Calculated properties

Crystal, Symmetry, System, Functional, Remark, Result
OH-terminated MgO(111) with a bridging OH density of 13.1 nm⁻², -, "O atom (in HMgO; bonded to H and Mg) of the adsorbed product of the step O-Mg(C5H5)* + H2O → O-Mg(OH)* + CpH (earlier: MgCp2 binds at O-H and loses Cp as CpH), coverage 1.09 per nm²", r2SCAN on r2SCAN+rVV10 geometries, the product may have lower forms, "ground-state Bader charge of O -1.47 e; Bader atomic charge q(O) in the core-hole final state, hole charge counted -0.97 e; adsorbate's uptake of Bader electrons in response to core ionisation (overstates the charge transfer) 0.10"
HZO, Pc, "complex of Si substituting for Hf and the O vacancy, polar orthorhombic phase, Hf and Zr in alternate (001) planes, charge 0, on the O site with 2 Hf at 2.04 to 2.13 Å and 1 Zr at 2.17 Å, atom: O with 1 Si at 1.69 Å and 2 Zr at 2.12 to 2.25 Å, 1.7 Å from the defect", DFT (r2SCAN), -, ground-state Bader charge of O -1.49 e; Bader charge difference Δq of O (defective minus pristine crystal) -0.17 e
m-zirconium dioxide, -, "complex of F substituting for O and the O vacancy, charge +1, on the O site with 4 Zr at 2.15 to 2.27 Å and the O site with 3 Zr at 2.05 to 2.16 Å, atom: O with 4 Zr at 2.13 to 2.33 Å, 2.6 Å from the defect", DFT (r2SCAN), -, ground-state Bader charge of O -1.37 e; Bader charge difference Δq of O (defective minus pristine crystal) -0.01 e
"Mo(110)-(2×1)-O (θ = 1/2, 3-fold hollow sites)", -, "surface O atom (bonded to 3 Mo, and to Si of the adsorbate; 0.3 Å above the adsorbate-free surface's top heavy atom) beside reacted SiCl4 (split into Cl3Si (on O) and Cl (on Mo)), coverage 0.89 per nm²", r2SCAN on r2SCAN+rVV10 geometries, other products may be lower, "ground-state Bader charge of O -1.46 e; Bader atomic charge q(O) in the core-hole final state, hole charge counted -0.92 e"
monoclinic-phase HfO2(010) capacitor with W(110) electrodes and 5.6 excess O atoms per nm², -, O atom (bonded to 2 Hf at 1.99 Å with an angle of 109°; 2.0 Å from the defect's centre; 1.8 Å into the monoclinic HfO2(010) from the electrode's outer plane) at a W vacancy (in the electrode's outer plane) in a stack, DFT (r2SCAN), one small model of the interface, ground-state Bader charge of O -1.29 e; number of extra electrons on the core-ionised atom in bands within approximately 1 eV of the Fermi level 0.00
amorphous SiO2 with 4.1 OH groups/nm², -, "O atom (in C4H10O2Si; bonded to C and Si; one of 2 alike) of the adsorbed product of the step O-H* + O-Si(OEt)3* → (O)2Si(OEt)2* + EtOH (earlier: Si(OEt)4 binds at O-H and loses OEt as EtOH), coverage 0.69 per nm²", r2SCAN on r2SCAN+rVV10 geometries, "one small patch, and a learned potential made the glass; the surface is metastable, as it has a lower form; the product may have lower forms", "ground-state Bader charge of O -1.41 e; Bader atomic charge q(O) in the core-hole final state, hole charge counted -0.78 e; adsorbate's uptake of Bader electrons in response to core ionisation (overstates the charge transfer) 0.12; range of initial-state O 1s core-level shifts among like atoms (max − min) 0.27 eV"
"hydroxylated α-Al2O3(0001), with 15.3 bridging OH per nm²", -, "surface O atom (bonded to 2 Al, and to Hf of the adsorbate; accepting an H bond from O; level with the adsorbate-free surface's top heavy atom) beside the adsorbed product of the step O-HfCl3* + H2O → O-HfCl2(OH)* + HCl (earlier: HfCl4 binds at O-H and loses Cl as HCl), coverage 0.73 per nm²", r2SCAN on r2SCAN+rVV10 geometries, the product may have lower forms, "ground-state Bader charge of O -1.47 e; Bader atomic charge q(O) in the core-hole final state, hole charge counted -0.86 e"
Ir(111) with one fcc-bound O atom per four top-layer Ir atoms (2×2 periodicity), -, "surface O atom (bonded to 3 Ir, and to Ti of the adsorbate; 0.1 Å above the adsorbate-free surface's top heavy atom) beside intact adsorbed Ti(NMe2)4, coverage 0.98 per nm²", r2SCAN on r2SCAN+rVV10 geometries, "partly dissociated, with a bond stretched by over 18%", "ground-state Bader charge of O -0.97 e; Bader atomic charge q(O) in the core-hole final state, hole charge counted -0.71 e"
HfSiO4, I41/amd, "N on O's site next to interstitial H, charge 0, atom: O with 1 Si at 1.63 Å and 2 Hf at 2.14 to 2.29 Å, 2.1 Å from the defect", DFT (r2SCAN), -, ground-state Bader charge of O -1.49 e; Bader charge difference Δq of O (defective minus pristine crystal) -0.01 e
monoclinic HfO2, P21/c, "Mg on Hf's site next to Sn on Hf's site, charge 0", DFT (r2SCAN), -, "partial charge q from Bader analysis of one O atom 3.0 Å away from the defect center, the higher in signed value of 2 types there -1.29 e; partial charge q from Bader analysis of one O atom 3.1 Å away from the defect center, the lower in signed value of 2 types there -1.34 e; partial charge q from Bader analysis of one O atom 3.1 Å away from the defect center, the higher in signed value of 2 types there -0.77 e; Q_O (Bader, single atom at r = 3.2 Å from the defect centre) -1.32 e; Q_O (Bader, single atom at r = 3.8 Å from the defect centre) -1.33 e; Q_O (Bader, single atom at r = 3.9 Å from the defect centre) -1.37 e"
zinc oxide, -, "complex of Li substituting for Zn and Si substituting for Zn, charge +1", DFT (r2SCAN), -, "Q_O (Bader, single atom at r = 1.1 Å from the defect centre) -1.51 e; Q_O (Bader, single atom at r = 2.0 Å from the defect centre) -1.49 e; mean QTAIM charge q(O) of 2 atoms 2.5 Å from the centre of the defect -1.29 e; mean QTAIM charge q(Zn) of 3 atoms 2.8 Å from the centre of the defect 1.28 e; mean QTAIM charge q(O) of 2 atoms 2.9 Å from the centre of the defect -1.49 e; Q_O (Bader, single atom at r = 3.4 Å from the defect centre) -1.29 e"
Ru(0001) with 1 ML of H in fcc sites, -, "O atom (in C4H9O; bonded to C, and to 3 Ru of the surface) of reacted butanal (turned into C4H9O (with H from the slab, on Ru)), coverage 0.99 per nm²", r2SCAN on r2SCAN+rVV10 geometries, other products may be lower, "ground-state Bader charge of O -1.04 e; Bader atomic charge q(O) in the core-hole final state, hole charge counted -0.70 e; adsorbate's uptake of Bader electrons in response to core ionisation (overstates the charge transfer) 0.57"